First-principles data

Within r²SCAN, the (010) surface of Ga3AlN4 (Cm) (7.9 Å film) is found to have an electron affinity of 3.62 eV.
A slab cut parallel to the (100) plane of chromium monoboride (approx. thickness 9 Å, W instead of the outermost Cr) was studied in GGA-PBEsol, where its mean distance to the nearest neighbour equals 1.953 Å, its height between the outermost atoms equals 7.409 Å and its distance from a replaced site to the nearest atom of the rest of the film equals 2.194 Å.
Within r²SCAN, the LaNi2Al5(0 1 0) surface (No. 71) (d_slab = 10.5 Å) is found to have a work function of 3.98 eV.
Within GGA-PBEsol, HgZn2S3 (No. 44) is found to have a theoretical band gap of 0.92 eV.
Sr3CaO4 (No. 221) was studied in r²SCAN, where its Poisson's ratio (Hill average) equals 0.233, its longitudinal speed of sound in a polycrystal equals 6.301 km/s, its transverse speed of sound in a polycrystal equals 3.719 km/s and its elastic Debye temperature equals 481.9 K.
Within GGA-PBEsol, SrCaNi3 (No. 156) is found to have an elastic constant C33 of 52.19 GPa, an elastic constant C44 of 7.04 GPa and a Poisson's ratio (Hill average) of 0.284.
Within HSE, the point defect Ga_Al in Ag9Al2Sn (No. 123) (1-in-4 replacement) is found to have a density of states within about 0.4 eV of the Fermi level of 0.252 states/eV per atom.
Ba10As3P3 (No. 38) was studied in PET-MAD-S 1.6 (machine-learned potential), where its highest zone-centre vibration of the computed cell equals 201.9 cm⁻¹.
Within r²SCAN, Pd5Al2 (No. 5) is found to have a lattice constant a of 8.234 Å, a lattice constant b of 12.17 Å and a lattice constant c of 8.289 Å.
The point defect B_i^{0} in Zr6BI12 (No. 148) (38 atoms per supercell, pure elements as reference) was studied in PET-OMAD-S (machine-learned potential), where its formation energy equals 0.89 eV.
The point defect Sb_Ga^{0} (site 2 of 3) in Ga5Al2Sb7 (No. 1) (28 atoms per supercell, pure elements as reference) was studied in r²SCAN-L (remark: doubtful: it includes the strain energy of another functional's geometry), where its formation energy equals 2.04 eV.
The (110) surface of IrRhZnGa (F-43m) (4.2 Å film) was studied in SevenNet-l3i5 (machine-learned potential), where its surface energy equals 1.51 J/m2.
Within HSE, the (001) surface of Ba2NiN2 (I4/mmm) (12.6 Å film) is found to have a net magnetic moment of 0.40 μB/atom.
The point defect Ti_i^{0} in TiNbC (No. 160) (24 atoms per supercell, pure elements as reference) was studied in MACE-MPA-0 (machine-learned potential), where its formation energy equals 4.29 eV.
Within MS0, the zirconium germanate(1 1 0) surface (No. 141) (d_slab = 11.9 Å) (remark: doubtful: it includes the strain energy of another functional's geometry) is found to have a surface energy of 1.15 J/m2.
Within GGA-PBEsol, the point defect O_N (site 3 of 3) in Ti8Al2CN5 (No. 164) (with 20% oxygen) is found to have a density of states within about 0.4 eV of the Fermi level of 0.382 states/eV per atom.
Li4Be2SnGe (P-4m2) was studied in GGA-PBEsol, where its volume equals 13.3 Å³/atom.
BaInSnH (P3m1) was studied in PET-OMat-S (machine-learned potential), where its elastic constant C44 equals 24.77 GPa and its Poisson's ratio (Hill average) equals 0.209.
Within GGA-PBEsol, the silver aluminum selenide(1 0 1) surface (No. 84) (d_slab = 8.6 Å) is found to have a surface energy of 0.36 J/m2.
The point defect N_i^{0} in Ca2Cu3AlGe4 (No. 115) (30 atoms per supercell, pure elements as reference) was studied in GGA-PBEsol, where its formation energy equals 1.04 eV.
the Fe5CoNi4(1 1 0) surface (No. 83) (d_slab = 7.9 Å) was studied in HSE, where its net magnetic moment equals 2.09 μB/atom.
Within r²SCAN, the NiAuIn4(1 0 1) surface (No. 123) (d_slab = 11.0 Å) is found to have a mean distance to the nearest neighbour of 2.678 Å, a distance between the film's outermost nuclei of 9.109 Å and a shortest distance between two atoms of 2.620 Å.
the Ta3Nb2W5(1 1 0) surface (No. 10) (d_slab = 9.5 Å) was studied in vdW-DF-C09 (remark: doubtful), where its density of states within about 0.2 eV of the Fermi level equals 0.843 states/eV per atom.
The point defect Ni_Ir^{0} (next to 12 Ir) in Ir3Ni (No. 187) (periodic cell with 36 atoms) was studied in HSE, where its density of states within about 0.4 eV of the Fermi level equals 0.933 states/eV per atom.
Within GGA-PBEsol, a neutral In vacancy (next to 3 As and 1 Sb) in In3AlAs3Sb (Pmm2) (32-atom cell, from the pure elements) is found to have a formation energy of 3.02 eV.
Zr4S5SeTe2 (Pm) was studied in r²SCAN+SOC, where its theoretical band gap equals 0.00 eV.
Within r²SCAN, the point defect v_N^{0} (site 2 of 5) in Sc7InN8 (No. 47) (periodic cell with 32 atoms) is found to have a theoretical widest gap near the Fermi level of 0.532 eV and a theoretical gap between filled and empty levels of 0.000 eV.
Within MACE-MPA-0 (machine-learned potential), the point defect Sc_Pd (4-fold site) in palladium silicide (No. 157) (1-in-18 replacement) is found to have a substitution energy of 0.52 eV.
the K2NiF4-type Sr2VO4(1 0 0) surface (d_slab = 5.7 Å) was studied in r²SCAN+rVV10, where its net magnetic moment equals 0.14 μB/atom.
the Bi2InS4Cl(0 1 0) surface (No. 12) (d_slab = 7.8 Å) was studied in SevenNet-l3i5 (machine-learned potential), where its surface energy equals 0.21 J/m2.
Ir substituting for Pt in ZrPt2Ag (I4/mmm) (1 in 16) was studied in r²SCAN+SOC (remark: doubtful: it includes the strain energy of another functional's geometry), where its substitution energy equals 0.64 eV.
Within WC, the Al2SiS(1 1 0) surface (No. 122) (d_slab = 3.9 Å) is found to have an ionization energy of 5.16 eV.